compound & symmetry & case & theory & remark & result & measured \\
\hline
Sr2Fe2OS2F2 & I4/mmm & - & vdW-DF-C09 & - & net moment 0.8 μB per atom & - \\
L12 NbCo3 & Pm-3m & - & DFT (PBE) & - & elastic constant C44 168.4 GPa; Poisson's ratio (Hill average) 0.265; longitudinal speed of sound in a polycrystal 6.725 km/s; transverse speed of sound in a polycrystal 3.801 km/s; elastic Debye temperature 550.0 K & - \\
HfMoN2 & P-3m1 & - & PET-OMAD-S (machine-learned potential) & - & volume 11 Å³ per atom & - \\
AlNbO$_{4}$ & P$\bar{4}$m2 & - & DFT (PBE) & doubtful & hole mass (harmonic mean over directions) 1.040 m_e & - \\
SrZn$_{2}$Si$_{2}$ & Imm2 & - & DFT (PBEsol) & - & density of states within about 0.2 eV of the Fermi level 0.249 states/eV per atom & - \\
Mg2PCl & R3m & - & rev-vdW-DF2 & - & lattice constant a 4.222 Å; lattice constant c 20.36 Å; density 1.823 g/cm³; mean distance to the nearest neighbour 2.470 Å & - \\
Nb$_{2}$Mo$_{2}$CN$_{3}$ & P2/m & under uniaxial strain of -1% in the [010] direction & SevenNet-0 (machine-learned potential) & - & energy relative to the unstrained cell 0.572 meV/atom; uniaxial stress, positive in tension -1.706 GPa & - \\
cubic Mg$_{2}$Ge & - & - & HSE06@PBE & - & computed smallest direct gap 1.694 eV & smallest direct gap = 1.64 eV \\
EuReSbBi & I4/mmm & - & DFT (PBEsol) & - & largest spin moment on one atom 6.489 μB & - \\
GeBr4 & P-43m & - & r²SCAN+D3(BJ) & doubtful & mean electron mass 0.55 electron masses & - \\
MnCoNi2 & Pmmm & -1.6% uniaxial strain along [100] & MEAM (force field) & - & volume 11 Å³ per atom & - \\
olivine FePO$_{4}$ & - & - & r2SCAN meta-GGA & not the ground state & net moment 0.8 μB per atom & - \\
YScIn$_{2}$N$_{4}$ & P1 & - & DFT (PBE) & - & computed band gap 0.8 eV & - \\
zinc-blende SiGe & F-43m & +0.5% biaxial strain in the (001) plane & DFT (PBEsol) & - & energy relative to the unstrained cell 0.484 meV/atom; mean in-plane stress, positive in tension 0.776 GPa & - \\
Mg$_{2}$Cu$_{4}$S$_{3}$Se$_{3}$ & P3m1 & - & PET-MAD-S 1.6 (machine-learned potential) & - & volume 20 Å³ per atom & - \\
LiMoN$_{2}$ & R3m & under biaxial strain of -1% in the (10$\bar{1}$0) plane & SevenNet-l3i5 (machine-learned potential) & - & energy relative to the unstrained cell -2.039 meV/atom; mean in-plane stress, positive in tension -2.559 GPa & - \\